Computed values

According to HSE06, Au2RuTi in P4/mmm, no. 123 has a density of states within about 0.2 eV of the Fermi level of 0.161 states/eV per atom and a mean Fermi velocity of 4.015 10⁵ m/s.